Formula & Case & Functional & Remark & ⁶⁷Zn C_Q [MHz] & Quadrupolar asymmetry parameter η$_{Q}$ \\
\hline
InGaZnO$_{4}$ (amorphous) & Zn atom (bonded to 4 O; 3.73 Å from the defect) at interstitial H (charge -1; as a hydroxyl; nearest metals Zn at 2.4 Å, Ga at 2.6 Å, In at 2.6 Å, In at 2.9 Å and Zn at 3.2 Å) & r²SCAN & such values missed their lab check; a learned potential made the glass; it may ionize in a larger cell; metals trap two of the electrons, and in HSE06 such forms are almost never as stable as charge +1; includes a lasting rearrangement of the glass & -16.6 & 0.58 \\